Computed values

Within r2SCAN+rVV10, the etch step (*Si)SiCl3 + HCl(g) → *SiH + SiCl4(g) (HCl breaking the last Si-Si back bond; once the site has reacted with 2 HCl) on Si(110), with one H on each top Si atom (1.25 nm² cell) (remark: not checked against measurements; may include the relief of strain in an etched pit) is found to have a net energy change from isolated reactants to isolated products of -3.18 eV.
Within r2SCAN+rVV10, P21/c ZrO2 (in-plane lattice fixed to the polar phase's (001) plane at -1% biaxial strain, most stable orientation of this phase) is found to have a unit-cell angle β of 98.2 deg, a volume per cation of 34.37 Å³ and a (σxx + σyy)/2 with z along the plane normal, tensile positive of -5.2 GPa.
A Zn atom (bonded to 4 O; 3.31 Å from the defect) at an O vacancy (charge 0; the missing O was bonded to 2 In, 1 Ga and 1 Zn; nearest metals In at 2.1 Å, Zn at 2.2 Å, In at 2.3 Å, Ga at 2.4 Å and Zn at 3.3 Å) in InGaZnO4 (amorphous) was studied in HSE06 on r2SCAN geometries (remark: such values missed their lab check; a learned potential made the glass), where its QCC C_Q for Zn-67 equals 22.2 MHz.
A C atom (in C5H9O2; bonded to 2 O and C) of reacted tBuCOOH (split into C5H9O2 (on Hf) and H (on O)) on HfO2 (amorphous, 6.7 surface OH per nm²) (adsorbed at a surface density of 0.84 × 10¹⁴ per cm²) was studied in PBEsol ΔSCF on r2SCAN+rVV10 geometries (remark: not checked against measurements; one small patch, and a learned potential made the glass; other products may be lower; less sure, as electrons probably drifted into a level that the hole pulls down), where its core-level C 1s binding-energy shift (relative to C bonded to 2 O and C in gaseous tBuCOOH) equals -1.86 eV.
hydrogen interstitial in a-Ga2O3 (number of atoms: 180, sample index: 4) was studied in HSE06 (relaxed in HSE06) + transition-state theory with r2SCAN prefactors (remark: a learned potential made the glass; the activation energy is too high, to judge by measurements), where its log10 D (cm²/s) at 100 °C, EF at the CBM, with trapping in charge state -1 equals -20.9, its log10 D (cm²/s) at 200 °C, EF at the CBM, with trapping in charge state -1 equals -16.8, its log10 D (cm²/s) at 300 °C, EF at the CBM, with trapping in charge state -1 equals -14.1 and its log10 D (cm²/s) at 400 °C, EF at the CBM, with trapping in charge state -1 equals -12.2.
O interstitial near the amorphous Al2O3/amorphous InGaZn4O7 interface (0.3 Å into the amorphous Al2O3 from interface 2, bonded to 1 Al + 1 O at charge 0, bonded to 2 Al + 1 Ga at charge -2, Fermi level at the VBM of amorphous InGaZn4O7, against O2 molecules) was studied in HISS (remark: one site in one model; not checked against measurements), where its defect formation energy in charge state 0 equals 0.59 eV.
Within PBE0-D3(BJ)//ωB97X-D3(BJ), dissociative electron capture by gaseous AlH2(PH3) to give AlH(PH3) + H⁻ (remark: not checked against measurements) is found to have a thermodynamic threshold energy at 0 K of 1.84 eV.
Within DD-PBE0 on HSE06 geometries, the yttrium vacancy in cubic Y2O3 [Ia-3] (charge +1, spin 1, on the Y site with 6 O at a mean 2.28 Å, about C1 symmetry, nucleus: O with 3 Y at 2.15 to 2.26 Å, 3.29 Å from the atom with the most spin) (remark: the state is in doubt) is found to have an isotropic ¹⁷O hyperfine constant A_iso of -1.28 MHz, a uniaxial hyperfine constant b of the oxygen-17 nucleus (A∥ = a + 2b) of -1.53 MHz, a ¹⁷O NQCC of -0.84 MHz and an atomic spin population (Voronoi partitioning) of 0.017 electrons.
Within HSE06 (relaxed in HSE06), interstitial H in amorphous In-Ga-Zn oxide (In:Ga:Zn = 5:1:3) (mean over samples) (remark: a learned potential made the glass; not checked against measurements; the RPA puts such levels lower in energy) is found to have a conduction band minimum minus the (+1/-1) transition level from the lowest formation energy over sites in each charge state (only the hydride included for -1) of -1.14 eV.
Within r2SCAN+rVV10, the fluorinated (110) face of rutile-phase SnO2 with, per square nanometer, 4.7 terminal and 4.7 bridging fluorine atoms and an additional 6.2 adsorbed HF (A = 1.29 nm² per surface cell) (remark: a rebuilt layer, which a real surface needn't reach; from a provisional projection; sensitive to the slab's thickness) is found to have a pre-modification mean ICOHP of the back bonds to Sn that survive, at surface O that becomes bonded to 1 added H of -4.76 eV and an average O-Sn back-bond ICOHP after surface modification (unbroken bonds, surface O with 1 added H) of -4.45 eV.
dissociative ionization of gaseous Zr(NH2) by electron impact yielding Zr⁺ + NH2 + 2 e⁻ was studied in CCSD(T)//ωB97X-D3(BJ) (remark: not checked against measurements; a ground state's spin is unsure; an atom's spin-orbit lowering may be too small), where its thermodynamic threshold energy at 0 K equals 10.66 eV.
Within transition-state theory on r2SCAN+rVV10, the reaction [C4H9S]* + Ta(NMe2)5 → NMe2* + [C4H9S]Ta(NMe2)4 (Ta(NMe2)5 = pentakis(dimethylamido)tantalum) at a full inhibitor layer of butanethiol (bound by BuSH → C4H9S* + ½ H2; 5.7 per nm²), less one molecule per cell, on clean (0001) surface of ruthenium (lateral cell area 1.57 nm², under 10 Pa of gas) (remark: not checked against measurements; a structure isn't fully relaxed; an inhibitor lifts off the surface, over an unknown barrier; from a constrained structure, not a true saddle; with estimated vibrations) is found to have a log₁₀ of the Arrhenius prefactor for the surface reaction starting from the adsorbed state, in s⁻¹, at 250 °C of 9.0 and a base-10 logarithm of the unimolecular rate constant from the adsorbed state in s⁻¹ at 250 °C of -51.2.
Within ωB97M-V/SMD//B3LYP-D4, the second transition state in the aqueous cleavage of the Si-O bond of Si(OSiH3)2(OCH3)-OSiH3 (a cluster model of SiO2) by OH⁻ (3 further explicit waters, etchant at 1 mol/L, associative path; at this point: Si-O breaks) is found to have a Si-O Wiberg bond order (bond to the leaving group) of 0.18, a q_IAO(central Si) of 1.88 e and an intrinsic atomic orbital (IAO) charge of the departing oxygen of -1.04 e.
Within rev-vdW-DF2, Si(CH3)2(OC(CF3)(CHC(CF3)(O))) adsorbed on the Ir(111) surface is found to have a sum of net atomic Bader charges over the adsorbate of -0.16 e, a change in work function due to adsorption of one adsorbate per 1.61 nm² of -0.05 eV and a highest adsorbate normal-mode frequency (harmonic approximation) of 3018 1/cm.
Within B2GP-PLYP-D3(BJ)//ωB97X-D3(BJ), the ionizing electron–B(OH)3 collision in the gas phase that yields the B(OH)2 cation, a neutral OH fragment and 2 free electrons (remark: not checked against measurements) is found to have a thermodynamic threshold energy at 0 K of 12.98 eV.
YMoC2 [Pnma] (after r2SCAN structural relaxation, unit cell with b < a < c) was studied in LAK, where its specific Sharvin conductance, (111) plane equals 0.385 ×10¹⁵ S/m².
Within rev-vdW-DF2//r2SCAN+rVV10, the reaction O-Hf(C5H5)(NMe2)2* + HCOOH → O-Hf(C5H5)(NMe2)(O2CH)* + HNMe2 (co-reactant's ligand exchange; following O-H* + HfCp(NMe2)3 → O-Hf(C5H5)(NMe2)2* + HNMe2; the grafted Hf is bonded to one O of the surface) on α-cristobalite SiO2(101) surface with a single-silanol density of 4.9 nm⁻² (lateral cell area of 1.63 nm²) (remark: not checked against measurements) is found to have a precursor-state adsorption energy before reaction (negative = bound) of -0.37 eV, an E(separated products) − E(separated reactants) of -0.75 eV, an energy of reaction from isolated reactants to isolated products, at the best site identified of -0.84 eV, an energy change from separated reactants to products still adsorbed on the surface of -1.24 eV and an E_des of the gaseous product of 0.49 eV.
wurtzite GaN with Sc on 8.33% of the cation sites ((0001) film at -3% biaxial strain, one quasi-random Ga44Sc4N48 cell, single domain) was studied in r2SCAN (remark: not checked against measurements), where its 33 component of the piezoelectric stress tensor e equals 0.45 C/m², its 31 component of the piezoelectric stress tensor e equals -0.67 C/m², its 15 component of the piezoelectric stress tensor e equals -0.45 C/m² and its clamped-film piezoelectric coefficient e31,f equals -0.80 C/m².
Within HSE06 ΔSCF, an N atom (bonded to 3 Si at 1.69 to 1.71 Å; 1.2 Å into the amorphous Si3N4 from the interface) in a stack of amorphous Al2O3 on amorphous Si3N4 (remark: atoms' shifts narrowly missed their lab check; one small model of the interface) is found to have a N 1s core-electron binding energy shift (ΔCEBE), with the a-Si3N4 interior average set to zero of 0.20 eV.
Cobalt on the silicon site in RuSi [Pm-3m] was studied in RPBE (remark: not checked against measurements), where its formation energy above that of the most favorable Co site, at the Ru-rich extreme where the formation energy of a native defect falls to zero equals 0.51 eV, its formation energy above that of the most favorable Co site, at the Si-rich extreme where the formation energy of a native defect falls to zero equals 3.00 eV and its defect formation energy relative to the lowest-energy Co site, with chemical potentials halfway between their extremes equals 1.75 eV.
V3B2 [P4/mbm] (J ∥ [100] on (001), single crystal, Fuchs-Sondheimer-type diffuse surfaces with p = 0) was studied in r2SCAN + a Boltzmann size-effect model (remark: not checked against measurements; its bulk resistivity comes from a calculation that missed its lab check), where its ρ_film (5 nm, 295 K) equals 40.7 uOhm cm, its ρ_film (10 nm, 295 K) equals 26.5 uOhm cm and its ρ_film (20 nm, 295 K) equals 18.9 uOhm cm.
Cleavage through a sheet of Pb on Cu sites in the (111) plane of Cu [Fm-3m] (4.52 Pb per nm² or 1 per 4 primitive cells of the plane, neutral cell, cut between atomic planes 2.06 Å apart) was studied in r2SCAN (remark: this method missed its lab check), where its relaxed ΔW_sep per Pb atom (bulk-to-surface E_seg, negative if embrittling) equals -2.60 eV and its relative change in relaxed cleavage energy compared with the pristine crystal equals -59.9 %.
Within r2SCAN+rVV10//rev-vdW-DF2, the reaction Mo(NH2)(CO)2* → Mo(CO)2* + NH2* on Mo/N-terminated β-Mo2N(001) (remark: the same calculation in rev-vdW-DF2 missed its lab check; the surface itself rearranges) is found to have a barrier height from the adsorbed reactant to the transition state of 1.50 eV.
Within r2SCAN, a nitrogen–nitrogen defect pair (N_O–N_O) in alpha-Al2O3 [R-3c] (most favourable atomic arrangement for each defect charge) (remark: not checked against measurements) is found to have a (+/0) charge transition level above the VBM of 1.53 eV, a ∂(ε(+1/0) − E_VBM)/∂P of -10 meV/GPa and a d[EC − ε(+1/0)]/dP of 60 meV/GPa.